Calculated properties

Sb substituting for Sn in Ba2Ga3Sn (Pmm2) (1 in 4) was studied in r²SCAN+SOC, where its density of states within about 0.4 eV of the Fermi energy equals 0.421 states/eV per atom.
Pt substituting for V (site 3 of 4) in SrV4O10 (P-1) (1 in 8) was studied in PBEsol, where its net spin magnetic moment per cell equals 3 μ_B and its maximum spin magnetic moment on a single atom equals 0.466 μ_B.
An Au dopant on a Cu site in tetragonal YCu4Al2 (I4/mmm) (1 in 16) was studied in SevenNet-0 (machine-learned potential), where its ΔE_sub equals -0.49 eV.
The neutral Zn vacancy (next to 1 Al and 1 Zn) in triclinic Sr3Zn3Al (P-1) (28-atom cell, from the pure elements) was studied in HSE06 (remark: doubtful: it includes the strain energy of another functional's geometry), where its defect formation energy equals 0.73 eV.
the (010) orthorhombic MgPtPd4 surface (Cmmm) (11.6 Å film) was studied in r²SCAN, where its average nearest-neighbor distance ⟨dNN⟩ equals 2.731 Å, its film thickness measured between the outermost atomic centers equals 9.663 Å and its shortest interatomic distance equals 2.714 Å.
Within PBEsol, the (110) tetragonal Y2CuGa surface (P4/mmm) (7.3 Å film) is found to have a density of states within about 0.2 eV of the Fermi energy of 0.794 states/eV per atom.
A 2D slab of W2S3Te was studied in r²SCAN+rVV10 (remark: doubtful), where its ionization potential (IP) equals 6.03 eV.
Within r²SCAN, Cu substituting for Ag in B11 TiAg (P4/nmm) (1 in 16) is found to have a cell length a of 2.892 Å, a cell length c of 8.117 Å, a ⟨dNN⟩ (dopant site, 12-fold coordination) of 2.868 Å and a per-atom volume change ΔV/V0 of -0.960 %.
Within r²SCAN+rVV10, the neutral Cl vacancy in orthorhombic In4ClI3 (Cmmm) (32-atom cell, from the pure elements) (remark: doubtful: the cell's symmetry or starting geometry may have kept it from a lower structure) is found to have a defect formation energy of 3.03 eV.
the (110) tetragonal HfTiAuCu surface (P4mm) (11.6 Å film) was studied in MACE-MPA-0 (machine-learned potential), where its specific surface energy equals 1.48 J/m2.
Within HISS, trigonal Ti6Ge2Si (P31m) is found to have a density of states within about 0.4 eV of the Fermi energy of 0.434 states/eV per atom.
Within HSE06+D3(BJ), monoclinic InGaSe3 (P2_1/m) is found to have a calculated widest band gap in the vicinity of the Fermi level of 1.193 eV and a calculated ε(lowest unoccupied) − ε(highest occupied) of 1.193 eV.